DFT results

PBEsol on r²SCAN geometries gives vacancy-mediated W diffusion in TiC (space group Fm-3m) (on the Ti sublattice, in a pair with one Ti vacancy) (remark: not checked against measurements; a lower, disordered structure isn't counted; a lower path may be missing; activation energies built on it missed their lab check) a 3D migration barrier of 5.63 eV and an E_saddle,max (solute hops) − E_min (solute–vacancy pair) of 5.31 eV.
transition-state theory on r²SCAN+rVV10 gives the reaction [C2H5O]* + Hf(OtBu)4 → OtBu* + [C2H5O]Hf(OtBu)3 (Hf(OtBu)4 = tetrakis(tert-butoxo)hafnium) at a full inhibitor layer of ethanol (bound by EtOH → C2H5O* + ½ H2; 4.7 per nm²), less one molecule per cell, on clean Cu(111) (supercell area 1.48 nm², p_gas = 10 Pa) (remark: not checked against measurements; from a constrained structure, not a true saddle; with estimated vibrations) an Arrhenius E_a of the reaction from the adsorbed state at 250 °C of 1.25 eV, a log10 of the forward prefactor in s⁻¹ at 250 °C, with the adsorbed state as the initial state of 12.7, a decadic logarithm of the rate coefficient in s⁻¹ for reaction out of the adsorbed state at 250 °C of 0.6, a decadic logarithm of the reverse reaction rate constant, k in s⁻¹, at 250 °C of -0.9 and a log10 of the reactive sticking probability at 250 °C of -11.9.
binary-encounter-Bethe (BEB) theory on Hartree-Fock orbitals with an ωB97M-V threshold gives gaseous GaCl(NEtMe) (name: chloro(ethylmethylamido)gallium) (remark: not checked against measurements) a Maxwellian electron-impact ionization rate coefficient at T_e = 2 eV of 4.6e-16 m³/s, a Maxwellian electron-impact ionization rate coefficient at T_e = 3 eV of 3.4e-15 m³/s, a Maxwellian electron-impact ionization rate coefficient at T_e = 5 eV of 2.1e-14 m³/s and a Maxwellian electron-impact ionization rate coefficient at T_e = 10 eV of 1.1e-13 m³/s.
LC-ωPBE-D3(BJ)/SMD//B3LYP-D4 predicts that Ge–Ge bond cleavage by water in the Ge cluster model GeH(GeH3)F-GeH3 in the aqueous phase (associative mechanism, in pure water, 3 extra water molecules treated explicitly) (remark: this method missed its lab check; ωB97M-V's barriers for Ge and SiGe are far above those from measured etch rates) has a ΔG‡ at 25 °C (maximum rise in G from the reactants or any prior minimum) of 152.0 kJ mol⁻¹ and a common logarithm of the transition-state theory (TST) rate per bond per second in pure water at 25 °C of -13.8.
r²SCAN+rVV10//rev-vdW-DF2 gives the elementary step *HI → *H + *I on the Si-terminated (111) surface of NiSi2 (remark: not checked against measurements) a reaction energy relative to isolated adsorbed species, without coadsorbate interactions of -1.64 eV.
HSE06 hybrid DFT gives an O-vacancy defect near the SiO2–4H-SiC(11-20) interface (4.7 Å from interface 2 in a-SiO2, coordinated by 2 Si) (remark: one site in one model) a net spin magnetic moment in charge state +2 of 0.00 μB and a minimum Si–Si distance across the vacancy (q = +2) of 5.28 Å.
r²SCAN+rVV10//rev-vdW-DF2 predicts that the reaction Ir(cod)Cp(g) + 5/11 (CH3)3CNH2(g) → Ir(s) + 1.795 cod(g) + 5/11 HCN(g) (cod: 1,5-cyclooctadiene) (remark: this method missed its lab check, putting depositions too far uphill) has a reaction energy (electronic) of 0.79 eV, a free energy change of the reaction at 200 °C, 1 bar of each gas of 0.07 eV, a free energy change of the reaction at 300 °C, 1 bar of each gas of -0.07 eV and a free energy change of the reaction at 400 °C, 1 bar of each gas of -0.22 eV.
ωB97M-V//ωB97X-D3(BJ) predicts that gas-phase elimination of an atomic chlorine anion from SF2Cl⁻ to leave SF2 (remark: not checked against measurements) has a fragmentation energy at 0 K of 0.97 eV.
RPBE on r²SCAN geometries gives Ti on Si's site in TaSi2 (space group P6222) (rich limits set by the pure elements or spontaneous vacancies, ignoring other compounds) (remark: not checked against measurements) a defect formation energy of dissolved Ti, Ta-rich chemical potentials, bulk Ti reference of 0.21 eV and a defect formation energy of dissolved Ti, Si-rich chemical potentials, bulk Ti reference of 0.88 eV.
PBEsol + Boltzmann transport with a constant mean free path predicts that BaAg2Sn2 (space group I4/mmm) (r2SCAN structure) (remark: the same calculation in r2SCAN missed its lab check) has an effective carrier density derived from the magnitude of the averaged Hall coefficient at 295 K of 14.6 ×10²² cm⁻³ and a μ_Hall/ℓ (T = 295 K, MFP ℓ in nm) of 0.255 cm2/V·s.
transition-state theory on r²SCAN+rVV10 gives HfCl4 adsorbed on a full inhibitor layer of C6H6 (bound by C6H6 → C6H6*; 2.5 per nm²), less one molecule per cell, on bare Ru(0001) (1.57 nm² cell, gas at 10 Pa) (remark: not checked against measurements; the inhibitors move aside, over an unknown barrier; with estimated vibrations) a log10 of the equilibrium fractional coverage of the molecular (non-dissociated) precursor state at 250 °C, ignoring its reactions of 0.0.
rev-vdW-DF2 with HSE06 band edges predicts that interstitial F in Si2CN4 (space group Aea2) (each chemical potential set to the energy per atom of the pure element) (remark: a lower state may be missing; not checked against measurements) has a formation energy (E_F = E_g/2) of -2.40 eV and a ground-state defect charge for E_F − E_V = E_g/2 of -1 e.
HSE06 hybrid DFT predicts that a Rh substitutional on Hf in m-HfO2 (total spin moment of 1 μB in the 0 charge state and 0 μB in the -1 charge state) (remark: the host also self-traps holes; from an extrapolated curve; such barriers missed their lab check, and real ones can be far lower) has a height of the crossing point above the initial-state minimum in the configuration coordinate diagram, hole capture at q = -1 of 0.33 eV.
PBE0-D3(BJ) gives the gas-phase reaction WO2I2 → WO2I + I an interatomic distance from tungsten to the iodine atom of the leaving ligand in the reactant of 2.601 Å, an overall Wiberg-Mayer bond order between the leaving ligand and the rest of the complex of 0.97, a relaxed force constant of the dissociating bond of 209 N/m, a q_Bader(LG), reactant (LG = leaving group) of -0.35 e and a vertical bond dissociation energy, electronic energy only of 357 kJ mol⁻¹.
RPBE//rev-vdW-DF2 predicts that a (211)-oriented CuAl2 surface (space group I4/mcm) (outer planes as cut: Al/Al/Al/Cu at depths of 0.0/0.1/0.4/0.7 Å, axes: 6.0 × 6.0 × 4.9 Å) (remark: not checked against measurements) has a specific surface energy (at mid-range chemical potentials) of 1.13 J/m2.
HSE06 ΔSCF on r²SCAN geometries predicts that a C substitutional on S complexed with a N substitutional on S in tungstenite (WS2) (space group P63/mmc) (2H polytype, at the measured lattice, charge -1, atom: C with 1 N at 1.68 Å and 3 W at 2.03 Å, part of the defect) (remark: such values missed their lab check) has a C 1s core-level binding energy shift relative to substitutional C on the S site in charge state -2 of 2.22 eV.
r2SCAN meta-GGA predicts that polar o-Hf0.5Zr0.5O2 with 6.25% of the cations replaced by Gd and 1.56% of the O sites left vacant as compensation (uniform switching with polar-spacer interchange, (111) film, ε_biax = +2%, one quasirandom Hf15Zr15Gd2O63 cell) (remark: not checked against measurements) has an energy of the switched state relative to the initial state, with the dopant sites unchanged of 9.0 meV per formula unit and a spontaneous polarisation along c, taken as half the switched charge of 39.9 μC/cm².
r2SCAN meta-GGA gives S on O's site in bixbyite In2O3 (space group Ia-3) (net spin 0 μB at charge +4 and 1 μB at charge +3, in a metastable form at charge +4) (remark: the same atoms are lower as another defect; one charge is never the lowest (negative U); one charge would lose its carrier to a band; from an extrapolated curve; such values missed their lab check) an E_rel (q = +4, from the q = +3 geometry) of 3.00 eV and an E_rel (q = +3, from the q = +4 geometry) of 2.87 eV.
r²SCAN-D4//PBE0-D3(BJ) gives the gas-phase reaction Ni(CH2CHCH2)Cp → NiCp + CH2CHCH2 (remark: not checked against measurements) a molar enthalpy of reaction at 298 K of 343.9 kJ mol⁻¹.
r2SCAN meta-GGA predicts that interstitial P in Mo (space group Im-3m) (most stable site, P next to 6 Mo) (remark: rough, from a coarse k-mesh) has an Ω_rel of 19.0 Å³.
transition-state theory on rev-vdW-DF2//r²SCAN+rVV10 (no better than guessing on published processes) gives the initial uptake of bis(ethylcyclopentadienyl)ruthenium after the inhibitor trichloro(propyl)silane (100 Pa; a layer with a one-molecule gap in each cell wherever it stays) on bare Cu(111) against SiOCH (modelled by methylated amorphous SiO2 with 2.8 Si-CH3 and 1.4 OH per nm²) (precursor pressure of 10 Pa) (remark: this method missed its lab check on sticking probabilities; first steps on ideal surfaces, not a film's selectivity; one patch of a glass that a learned potential made; the limits are for a further step that takes 1 s or no time; the slab may have a lower form; this approach missed its lab check on selectivity; uptake on Cu(111) may be too high; uptake on SiOCH may be too high) a log10 uptake-rate ratio, Cu(111) over SiOCH, at 150 °C (lower bound) of 12.1, a log10 uptake-rate ratio, Cu(111) over SiOCH, at 250 °C (lower bound) of 11.2, a log10 uptake-rate ratio, Cu(111) over SiOCH, at 350 °C (lower bound) of 8.9, an upper limit of log10 of the uptake rate on Cu(111) over that on SiOCH at 150 °C of 17.2, an upper limit of log10 of the uptake rate on Cu(111) over that on SiOCH at 250 °C of 13.0 and an upper limit of log10 of the uptake rate on Cu(111) over that on SiOCH at 350 °C of 10.4.
PBE0-D3(BJ)//ωB97X-D3(BJ) predicts that gas-phase Os(OH)4 fragmentation yielding Os(OH)3 and OH (remark: not checked against measurements; a ground state's spin is unsure) has a bond dissociation energy at 0 K of 3.08 eV.
r2SCAN meta-GGA gives an H atom (neighbours Zn at 1.75 Å (which has 3 O), Zn at 1.82 Å (3 O); nearest O at 2.48 and 2.60 Å) at interstitial H (charge 0; as H on metal; nearest metals Zn at 1.7 Å, Zn at 1.8 Å, Ga at 3.1 Å, Zn at 3.4 Å and Ga at 3.6 Å) in reduced-density amorphous InGaZnO4 (ρ = 5.53 g cm⁻³) (remark: a learned potential made the glass; the structure isn't a minimum in HSE06; this form is never the stable one in HSE06) a ¹H isotropic hyperfine coupling constant of 559 MHz, an A_min(¹H) (hyperfine principal value of smallest magnitude) of 557 MHz, a ¹H A-tensor principal value (middle by absolute value) of 558 MHz and a ¹H HFCC (largest-magnitude principal component) of 562 MHz.
rev-vdW-DF2//r²SCAN+rVV10 predicts that the reaction Si-H* + MoO2Cl2 → Si-Cl* + MoHO2Cl on 4H-SiC(0001), with one H on each top Si atom (0.98 nm² cell) (remark: r2SCAN+rVV10 missed its lab check on barriers; on the hexagonally stacked one of this polytype's two terraces) has an energy barrier with respect to the adsorbed state of 1.57 eV and an E_TS − E(separated reactants) of 1.29 eV.
HISS predicts that V_O with 2 N substituting for 2 adjacent O, near the amorphous Al2O3/amorphous In3GaZn2O8 interface (within non-crystalline In3GaZn2O8, 0.4 Å from interface no. 1) (remark: one site in one model; the glass itself may hold the carrier; includes a wider rearrangement of the stack; the same calculation in HSE06 missed its lab check) has a (+1/0) charge transition level above the VBM of amorphous In3GaZn2O8 of 2.73 eV.
r2SCAN meta-GGA predicts that Ti at the Σ3 (112)[1-10] symmetric tilt grain boundary in fcc Al (substituting for Al 3.1 Å from the boundary plane, one solute atom per 0.78 nm²) (remark: this method missed its lab check; may depend on the cell's size) has a segregation energy ΔE_seg from a bulk Al substitutional site (negative if bound) of -0.19 eV.
HSE06 hybrid DFT predicts that Cu on Ga's site next to interstitial H in zinc-blende GaAs (space group F-43m) (in its lowest form at each charge) has a formation energy relative to the unstrained crystal at -1.5% hydrostatic volume strain, defect charge 0 of 42 meV, a formation energy relative to the unstrained crystal at +1.5% hydrostatic volume strain, defect charge 0 of -42 meV, an E_f(ε) − E_f(0) for charge state q = 0, biaxial strain ε = -2% in the (001) plane, most favorable orientation of -22 meV, an E_f(ε) − E_f(0) for charge state q = 0, biaxial strain ε = +2% in the (001) plane, most favorable orientation of -140 meV, an E_form(ε = -1%) − E_form(ε = 0), uniaxial σ ∥ [110], q = 0, lowest-energy orientation of -34 meV and an E_form(ε = +1%) − E_form(ε = 0), uniaxial σ ∥ [110], q = 0, lowest-energy orientation of -41 meV.
r2SCAN meta-GGA gives an extra Ru atom in amorphous SiOCN with 11% H (charge +2, mean over cells' lowest sites) (remark: this method missed its lab check; the glass is a bond-switching model) a shortest interatomic distance from Ru of 2.11 Å.
transition-state theory on rev-vdW-DF2//r²SCAN+rVV10 gives the reaction [C6H5N]H* + MoO2Cl2 → [C6H5N]MoO2Cl* + HCl at a full inhibitor layer of aniline (bound by aniline → C6H6N* + H*; 1.4 per nm²) on amorphous SiO2 dried to 1.4 free OH per nm², with strained Si atoms exposed (supercell area 1.45 nm², p_gas = 10 Pa) (remark: not checked against measurements; one patch of a glass that a learned potential made; the slab has a lower form; with estimated vibrations) a log₁₀ of the net reaction rate per surface site (s⁻¹) at 250 °C, side reactions ignored of -7.0, a log₁₀ of the net reaction rate per surface site (s⁻¹) at 400 °C, side reactions ignored of -5.7 and a log₁₀ of the net reaction rate per surface site (s⁻¹) at 550 °C, side reactions ignored of -4.9.
r2SCAN meta-GGA gives an O atom (bonded to 4 In; 3.94 Å from the defect) at interstitial H (charge -1; as a hydroxyl; nearest metals In at 2.4 Å, In at 2.5 Å, In at 2.6 Å, Ga at 2.9 Å and In at 2.9 Å) in indium gallium oxide (amorphous, 3 In per 1 Ga) (remark: not checked against measurements; a learned potential made the glass; it may ionize in a larger cell; metals trap two of the electrons, and in HSE06 such forms are almost never as stable as charge +1; without the cell's charged background, about 0.2 eV higher per unit of positive charge; with the core hole its sign may differ) an O 1s binding energy shift without final-state effects, relative to the O average in the defect-free film of 0.17 eV and an initial-state O 1s core-level binding energy shift relative to the same atom in the defect-free structure of 0.32 eV.
RPBE//r²SCAN+rVV10 gives the etch step *NH + HBr(g) → Br (on 1 Al) + *NH-H (HBr splitting its H-Br bond; once the site has reacted with 1 HBr) on pristine AlN(10-10) (A_cell = 0.93 nm²) (remark: not checked against measurements) an adsorption energy of the pre-reaction complex (negative if exothermic) of -0.24 eV and a product energy minus the sum of the isolated reactant energies of -1.68 eV.
r2SCAN meta-GGA gives a B substitutional on Si complexed with a C substitutional on Si in beta-Si3N4 (space group P63/m) (charge 0, C1 symmetry, atom: the defect's B, with 4 N as neighbours) an ω_E (stiffest axis, all other atoms clamped) of 802 cm⁻¹, an Einstein wavenumber along the intermediate principal axis (all other atoms fixed) of 728 cm⁻¹ and a ν̃_E (softest axis, all other atoms fixed) of 543 cm⁻¹.